Q: What does PBEsol on r2SCAN+rVV10 geometries give for rock-salt-structured MgO with Mg-site Cd substitution (1 in 16 f.u.) (Im-3m, σij = 0, pseudocubic apc ≤ bpc ≤ cpc) (remark: not checked against measurements)?
A: The average oxygen Born charge along a is -2.00 e, the mean O BEC along b is -2.00 e and the mean Born effective charge Z*cc of O is -2.00 e.

Q: What does binary-encounter-Bethe (BEB) theory on Hartree-Fock orbitals with an ωB97M-V threshold give for gaseous Zr(tBu)(OMe)3 (name: (tert-butyl)trimethoxozirconium) (remark: not checked against measurements)?
A: The total ionisation cross section σ_ion for 8 eV electrons is 0.0865 Å², the total ionisation cross section σ_ion for 10 eV electrons is 0.570 Å², the total ionisation cross section σ_ion for 12 eV electrons is 1.05 Å², the total ionisation cross section σ_ion for 15 eV electrons is 3.35 Å², the total ionisation cross section σ_ion for 20 eV electrons is 8.94 Å² and the total ionisation cross section σ_ion for 30 eV electrons is 17.8 Å².

Task: estimate the DFT-r2SCAN result for an O atom (neighbours Zn at 1.90 Å (which has 4 O), In at 2.08 Å (5 O), In at 2.15 Å (6 O), In at 2.28 Å (6 O)) in amorphous oxide with a metal composition of In:Ga:Zn = 2:1:3 (quenched sample no. 3, free of defects) (remark: not checked against measurements; a learned potential made the glass).
Answer: ΔEB(O 1s, initial state) with respect to the pristine-film O average 0.08 eV

Q: What does r2SCAN-D4//ωB97X-D3(BJ) give for the formation of SiH₂ISiF₂I from SiH₂I₂ and SiF₂ via gas-phase insertion (remark: the same calculation in ωB97M-V missed its lab check on activation energies)?
A: The enthalpy barrier at 298 K with respect to the free reactants on the singlet potential energy surface is 25.2 kJ mol⁻¹.

Task: estimate the rev-vdW-DF2 result for the loss of one H atom from adsorbed HN(CH₃)₂ to the Pt(111) surface, leaving N(CH₃)₂* and H*.
Answer: stretched N-H bond length in the TS geometry (bond breaking) 1.88 Å, abs(ν_imag) at the TS, rigid slab 435 cm^-1, q_ads(TS), net Bader charge 0.06 e and E_ZPE(TS) − E_ZPE(IS) -0.25 eV

Q: What does DFT-HSE06 give for N on O's site near the interface of SiO2 on the polar faces of GaN (6.0 Å into the amorphous SiO2 from interface 2, the N face, (000-1), of GaN against SiO2, at a site bonded to 2 Si) (remark: one site in one model; a metastable level; this method missed its lab check)?
A: The ET,vert(+1→0) − EV(GaN) is 1.90 eV, the E_rel (q: +1 → 0, after the vertical transition) is 1.46 eV and the mass-weighted atomic displacement on charge capture or emission, ΔQ (+1/0) is 2.0 amu^½ Å.

Task: estimate the DFT-PBEsol result for a 6-atom iron cluster adsorbed on the α-cristobalite SiO₂(101) surface bearing 2.4 trimethylsiloxy and 2.4 OH groups per nm² (best structure from the search, no reaction with the substrate) (remark: the same calculation in r2SCAN+rVV10 missed its lab check; may include a change of the surface itself; an atom lies within the surface; rests on an intact structure that is metastable against reacting with the surface).
Answer: energy per metal atom referenced to the bulk phase of the metal 2.46 eV, cohesive energy per atom of the adsorbed cluster, including its bonding to the surface, vs. free atoms (positive = bound) 3.20 eV, ΔE of fission into supported clusters of size 4 and 2 3.17 eV and ΔE of fission into supported clusters of size 3 and 3 3.98 eV

Q: What does ωB97M-V/SMD//B3LYP-D4 give for the aqueous cleavage of the Zn-Te bond of Zn(OH)(H2O)2-TeH (a cluster model of ZnTe) by HF (3 further explicit waters, etchant at 1 mol/L, a path on which the metal first binds the new group) (remark: this method missed its lab check; a structure keeps a stray imaginary mode; the metal has fewer neighbors than in many solids, so may react far more easily than its film; the metal may hold too few waters; ωB97M-V's barriers on metals are below measured ones)?
A: The gas-phase ΔEel part of the activation Gibbs energy at 25 °C is 71.2 kJ mol⁻¹, the implicit solvation contribution to the free energy barrier at 25 °C is -25.9 kJ mol⁻¹, the ΔZPE‡ at 25 °C is -1.8 kJ mol⁻¹, the thermal enthalpy component of the free energy barrier at 25 °C is -0.3 kJ mol⁻¹ and the entropy correction (-TΔS) to the Gibbs activation energy at 25 °C is 0.8 kJ mol⁻¹.

Q: What does rev-vdW-DF2 on r2SCAN+rVV10 geometries give for the reaction Ge-Se + H2O → Ge-OH + H-Se of one molecule with one Ge-Se bond in a-GeSe₂ (attack on the Ge of an GeSe4 unit at one 2.34 Å bond chosen for a low saddle point, leaving Se shared by 2 Ge with a bridging angle of 103°) (remark: barely checked against measurements; a learned potential made the glass; probably about 0.2 eV too low, to judge by coupled cluster on molecules; the highest of 2 saddles)?
A: The ETS (vs. free gas + empty glass) is 0.35 eV and the energy barrier relative to the most stable pre-reaction complex at the bond is 0.34 eV.

Task: estimate the DFT-r2SCAN result for an O atom (bonded to 2 In, 1 Ga and 1 Zn; 3.72 Å from the defect) at an O vacancy (charge +2; the missing O was bonded to 4 In; nearest metals In at 2.0 Å, In at 2.3 Å, In at 2.5 Å, In at 2.6 Å and In at 3.1 Å) in amorphous oxide with a metal composition of In:Ga:Zn = 4:1:1 (remark: not checked against measurements; a learned potential made the glass; includes a lasting rearrangement of the glass; without the cell's charged background, about 0.2 eV higher per unit of positive charge; with the core hole its sign may differ).
Answer: ΔEB(O 1s, initial state) with respect to the pristine-film O average 0.36 eV and defect-induced initial-state shift in the O 1s binding energy of the same atom 0.24 eV

Q: What does harmonic transition-state theory on optB88-vdW//rev-vdW-DF2 give for the reaction WF6* → WF5* + F* on Si-terminated tetragonal WSi2(112) precovered with 18.5 W per nm² (1.24 nm² cell) (remark: the same calculation in rev-vdW-DF2 missed its lab check on clean surfaces' barriers; the layer is metastable; only an estimate, as no saddle converged; may be too fast, as any rise to the separated fragments isn't counted)?
A: The log10 of the reactive sticking coefficient at 300 °C is 0.0.

Task: estimate the transition-state theory on rev-vdW-DF2 on r2SCAN+rVV10 geometries result for one triplet O2 molecule in amorphous Y2O3 (remark: not checked against measurements; a learned potential made the glass; the search can miss sites where the gas takes an electron or reacts; for the intact gas, which may also react with the glass; may be too low, as a cell with no path isn't counted; uncertain by an order of magnitude or more; a real film may be far more permeable; in some cells the gas reacts beyond the saddle, or the gas is partly an ion, which semilocal DFT favours, or some of the gas's spin passes to the glass, or a lower path may be missing, or the top is approximate, as no saddle converged, or counted from a lower form of the glass, or one of the path's saddles is unconfirmed, so the barrier may be too low, or the barrier is only a lower bound for its path).
Answer: log10 permeability in mol/(m s Pa) at 25 °C (dilute-gas limit, median of 3 cells) -57.1, log10 permeability in mol/(m s Pa) at 200 °C (dilute-gas limit, median of 3 cells) -41.9 and log10 permeability in mol/(m s Pa) at 400 °C (dilute-gas limit, median of 3 cells) -34.2

Q: What does harmonic transition-state theory on rev-vdW-DF2 give for SiHCl₃(a) → SiCl₃(a) + H(a) on Si-terminated t-MoSi₂(112) predosed to a coverage of 8.1 Cl atoms/nm² (supercell area of 1.24 nm²) (remark: this method missed its lab check on clean surfaces' barriers; the layer has a lower arrangement that the search missed; the surface itself rearranges; the layer rearranges into a higher form than its reference, and a lower one may exist; may include a further rebuilding of the surface; may be too fast, as any rise to the separated fragments isn't counted)?
A: The log10 of the reactive sticking probability at 300 °C, assuming no blocking by the layer is -20.7.

Q: What does a mean-field microkinetic model on optB88-vdW//rev-vdW-DF2 (worse than guessing on published processes) give for thermally activated (plasma-free) ALD of Mo₅Si₃ on Mo₅Si₃(110) with Si termination, half-cycles in the order MoF₆, SiH₃Cl (doses: 10 Pa for 2 s then 100 Pa for 10 s, with 5 s purges) (remark: this model missed its lab check; some by-products' volatility is assumed; saturation is unsure, as dense layers rebuild the surface; self-limited growth, off the film's composition; the amount may depend on the film's assumed reach)?
A: The net growth per cycle of molybdenum at a deposition temperature of 400 °C is 7.8 atoms/nm² and the net growth per cycle of silicon at a deposition temperature of 400 °C is 16 atoms/nm².

Q: What does RPBE at r2SCAN's lattice give for a defect pair of Mg at the Ga position and N at the As position in ZB AsGa (charge state -1, C_3v symmetry)?
A: The average N–Ga bond length (3 bonds of the defect N, 64-site supercell, single k-point) is 2.031 Å and the d(Mg–N) at the defect (64-atom host supercell, 1 k-point) is 2.101 Å.

Q: What does transition-state theory with Eckart tunneling on PW6B95-D3(BJ)//ωB97X-D3(BJ) give for the gas-phase protolysis Sn(CH3)3I + HI → Sn(CH3)2I2 + CH4 (remark: the same calculation in ωB97M-V missed its lab check on rates)?
A: The decadic logarithm of the reaction rate constant in cm³ per molecule per second at 100 °C in the high-pressure limit is -24.5, the decadic logarithm of the reaction rate constant in cm³ per molecule per second at 200 °C in the high-pressure limit is -22.3, the decadic logarithm of the reaction rate constant in cm³ per molecule per second at 300 °C in the high-pressure limit is -20.8 and the decadic logarithm of the reaction rate constant in cm³ per molecule per second at 400 °C in the high-pressure limit is -19.7.

Task: estimate the LDA on r2SCAN+rVV10 geometries result for a freestanding (1̄11)-oriented monoclinic ZrO₂ (P21/c) thin film with a thickness of 6 cation layers (Zr-site La doping in the second metal layer, 2 La and 1 vacant O site per 44 Å² of film, uncapped) (remark: not checked against measurements; includes a move of the O vacancy to the surface).
Answer: energy of solution of lanthanum from hexagonal La₂O₃, forming monoclinic ZrO₂ 0.276 eV per La and doping-induced shift of the dopant-side vacuum level relative to the far-side vacuum level -0.04 eV

Task: estimate the LAK on r2SCAN+rVV10 geometries result for phosphorus-doped 2H-MoSe₂ (P63/mmc) at a doping level of 5.0×10²⁰ atoms/cm³ (1.56% Se-site substitution) (neutral dopants periodically arranged in the layered bulk, cell fixed to the undoped r2SCAN+rVV10 one, spin-orbit interaction omitted) (remark: not checked against measurements).
Answer: spectral weight of the lowest-lying minority-spin level derived from the valence-band edge 9 %

Q: What does RPBE//r2SCAN+rVV10 give for the reaction In* + 3 F* + 2 CH3COOH(g) → In vacancy + InF(CH3COO)2(g) + 2 HF(g) at a top In atom (originally bonded to 3 O and 3 F) on fluorinated bixbyite In2O3(111), with 3.4 F per nm² (1.78 nm² cell) (remark: r2SCAN+rVV10 missed its lab check on which materials etch)?
A: The overall reaction energy per removed atom is 3.12 eV.

Task: estimate the DFT-r2SCAN result for diffusion of interstitial Fe in O₄SiZr (I4₁/amd) (path: the lowest for long-range travel along one line, charge +3) (remark: not checked against measurements).
Answer: Em 0.32 eV and ΔVm (> 0 if the migration barrier rises under compression) 1.0 Å^3

Q: What does PBEsol ΔSCF on r2SCAN+rVV10 geometries give for a Br atom (bonded to Si, and to Ru of the surface; one of 3 alike) of intact adsorbed SiBr4 on Ru(0001) slab with an ordered (2×2) overlayer of O adatoms in threefold hcp positions (¼ monolayer) (areal coverage of 0.99 per square nanometer) (remark: not checked against measurements; at best metastable, as a reacted form is lower)?
A: The BE(Br 3d5/2) + Φ(adsorbate-free surface) − BE(Br 3d5/2, Br bonded to Si in SiBr₄ gas) is -1.94 eV.

Q: What does DFT-HSE06 give for Tc at the Sn position in rutile O₂Sn (charge 0, spin 3/2, about D2h symmetry, nucleus: Sn with 6 O at 2.06 to 2.07 Å, 3.71 Å from the atom with the most spin, mean of 4 alike, the lower in isotropic coupling's size of 2 such) (remark: the isotropic part lacks core polarization)?
A: The tin-119 hyperfine tensor eigenvalue with the smallest absolute value is -26.9 MHz, the intermediate-magnitude principal component of the tin-119 hyperfine interaction is -27.2 MHz and the largest-magnitude principal value of the ¹¹⁹Sn hyperfine tensor is -32.2 MHz.

Q: What does RPBE on rescaled r2SCAN geometries give for one additional N atom incorporated in an amorphous Ta₅₀C₂₅N₂₅ matrix (one simulation cell, top saddle of the lowest-energy percolating diffusion path, with C at 1.48 Å and Ta at 2.06, 2.06, 2.09 Å, ZPE neglected) (remark: not checked against measurements; a cell of the glass isn't fully settled; the settled glass's own saddles weren't calculated, which makes the barrier unsure; exchange with the host's own atoms wasn't searched, and may be easier; for H in metallic glasses such barriers are mostly above the measured ones; a learned potential made the glass)?
A: The activation energy for permeation per atom relative to N₂ gas is 1.73 eV.

Task: estimate the B3LYP-D4/C-PCM result for the first transition state in the aqueous oxidation of the Si-Si bond of SiH(OH)2-SiH3 (a cluster model of silicon) by H2O2 with F⁻ (3 further explicit waters, etchant at 1 mol/L, its parts already together, multistep oxidation; at this point: Si-O forms and H transfer).
Answer: Si–Si_LG distance (LG: leaving group) 2.351 Å, magnitude of the unstable-mode frequency 42 cm^-1, forming Si–O bond distance 2.136 Å and ∠(forming bond, bond to LG) 87 degrees

Task: estimate the r2SCAN+rVV10 result for Hf(NEtMe)4 adsorbed on chlorinated monoclinic HfO2(-111), with 2.3 terminal Cl and 6.9 bridging Cl per nm² (adsorbed without dissociation, 0.76/nm²).
Answer: adsorbate net charge from Bader analysis 0.04 e and adsorption-induced vacuum level shift -0.17 eV

Task: estimate the RPBE on rescaled rev-vdW-DF2 geometries result for Sb substituting for one Si atom at a depth of 0.4 Å in Sc-terminated ScSi(010) (setting with b > a > c, off-site relaxation of Sb) (remark: the same calculation in rev-vdW-DF2 missed its lab check on pure metals; run without spin, though it may be magnetic; reference state: run without spin, though it may be magnetic).
Answer: segregation energy E_seg with respect to the same type of site at a depth of 5.4 Å (negative if this site is favoured) -0.95 eV

Q: What does HISS give for near-interface H interstitial in GeO₂/Ge(001) (5.0 Å into the amorphous GeO2 from interface 1, bonded to 1 O at charge +1, bonded to 1 O at charge -1, Fermi level at the VBM of Ge, against H2 molecules) (remark: one site in one model; its depth differs with its charge; not checked against measurements)?
A: The E_f (q = +1) is -0.17 eV.

Task: estimate the RPBE//rev-vdW-DF2 result for Al(C₂H₅)₂(C5H7O2) on the Al-terminated Ni₂Al₃(101̄1) surface (acac: acetylacetonate) (remark: the same calculation in rev-vdW-DF2 missed its lab check).
Answer: Ead (negative = bound) -0.80 eV and energy of formation from Al(s), CH₄(g), H₂O(g) and H₂(g) 6.92 eV

Q: What does TASK on r2SCAN geometries give for AlP (space group F-43m) doped with 7.6×10²⁰ cm⁻³ Sn occupying 3.12% of the Al sublattice (periodic neutral impurities, r2SCAN lattice of the undoped host, spin-orbit coupling neglected) (remark: not checked against measurements)?
A: The zone-folding-corrected Fermi velocity ratio vF(doped)/vF(undoped band) is 0.88, the spectral weight of the band crossing EF after unfolding is 82 %, the relative Sn weight in the band's Fermi-surface states is 12 % and the contribution of the replaced host atom to the band at the Fermi surface before doping is 1.5 %.

Q: What does r2SCAN ΔSCF give for an O atom (neighbours Ga at 1.89 Å (which has 4 O), Zn at 1.91 Å (3 O), Zn at 2.08 Å (4 O), Zn at 2.11 Å (4 O); 2.95 Å from the defect) at an O vacancy holding one H (charge +1; as H on metal; the missing O was bonded to 1 Ga and 2 Zn; nearest metals Ga at 1.8 Å, Zn at 1.9 Å, Zn at 2.6 Å, Zn at 3.4 Å and Ga at 3.4 Å) in amorphous Ga-Zn oxide (Ga:Zn = 1:2) (remark: not checked against measurements; a learned potential made the glass; without the cell's charged background, about 0.2 eV higher per unit of positive charge)?
A: The O 1s chemical shift in binding energy, referenced to the average of all O sites in the defect-free film is 0.67 eV.

Task: estimate the PBEsol (partly with r2SCAN force constants) + T-matrix and Boltzmann transport result for Na on C's site in 4H-SiC (P63mc) (4H polytype, hexagonal (h) C site, charge +2, 1 unpaired electron, Na relaxed off the site, like an interstitial beside a vacancy, no free-carrier scattering, 1e20 defects/cm³) (remark: the same calculation in r2SCAN missed its lab check on dopants that give free carriers; the defect's scattering is probably a little low; leaves out scattering by the defect's spin or reorientation; from a small supercell, whose images affect the defect strongly; rough, as a distortion around the defect is nearly unstable; sensitive to a small gap between the defect's levels).
Answer: ⟨τph-def⁻¹⟩ at 2 THz 3.0 ns⁻¹, ⟨τph-def⁻¹⟩ at 3 THz 340 ns⁻¹, ⟨τph-def⁻¹⟩ at 4 THz 45 ns⁻¹, ⟨τph-def⁻¹⟩ at 6 THz 86 ns⁻¹, ⟨τph-def⁻¹⟩ at 8 THz 140 ns⁻¹ and ⟨τph-def⁻¹⟩ at 12 THz 150 ns⁻¹

Task: estimate the PBE0-D3(BJ)/SMD//B3LYP-D4 result for Si–Si bond oxidation in Si(SiH₃)F₂-SiH₃ (Si cluster model) by aqueous HO₂⁻ (1 explicit waters beyond the reactants, c(etchant) = 1 mol/L, multistep oxidation) (remark: this method missed its lab check; with so few waters the separated reactants lie too high, so the etchant seems too reactive).
Answer: free energy of the pre-reaction complex with respect to the isolated reactants at 25 °C 24.1 kJ mol⁻¹, ΔG of the first intermediate (adduct) vs. separated reactants at 25 °C 15.2 kJ mol⁻¹, Gibbs energy of the second transition state relative to the separated reactants, Si–O forms and Si–O breaks, 25 °C 18.3 kJ mol⁻¹, relative free energy of the second intermediate (reference: separated reactants), bond not yet broken, 25 °C -0.7 kJ mol⁻¹, Gibbs energy of the third transition state relative to the separated reactants (Si-O forms and Si-O breaks, 25 °C) 6.3 kJ/mol and relative free energy ΔG of the adduct INT3 at 25 °C with the separated reactants as reference -51.8 kJ mol⁻¹